At the r2SCAN+U level, CuCoO3 (No. 148) shows an ω_max of 640 cm-1, an average phonon frequency of 419 cm-1, a Debye temp. (from avg. phonon frequency) of 804 K, a width of the largest phonon bandgap of 28 cm-1, a phonon zero-point energy EZP of 78.0 meV/atom and a heat capacity per unit mass at constant volume and 298 K of 0.518 kJ/(kg K).
At the DFT (r2SCAN) level, NbCoGe (No. 216) shows an ω_max of 349 cm-1, a frequency of the highest longitudinal optical (LO) mode at the Γ point of 349 cm-1, an average phonon frequency of 220 cm-1, a Debye temp. (from avg. phonon frequency) of 422 K, a width of the largest phonon bandgap of 0 cm-1 and a phonon zero-point energy EZP of 40.9 meV/atom.
According to DFT (r2SCAN), Mg8Rh4B (Fd-3m) has an ω_max of 556 cm-1, an average phonon frequency of 212 cm-1, a Debye temp. (from avg. phonon frequency) of 407 K, a width of the largest phonon bandgap of 231 cm-1, a phonon zero-point energy EZP of 39.4 meV/atom and a heat capacity per unit mass at constant volume and 298 K of 0.473 kJ/(kg K).
According to DFT (r2SCAN), Sr2YGaS5 (No. 36) has an ω_max of 406 cm-1, a frequency of the highest longitudinal optical (LO) mode at the Γ point of 406 cm-1, an average phonon frequency of 187 cm-1, a Debye temp. (from avg. phonon frequency) of 358 K, a width of the largest phonon bandgap of 35 cm-1 and a phonon zero-point energy EZP of 34.7 meV/atom.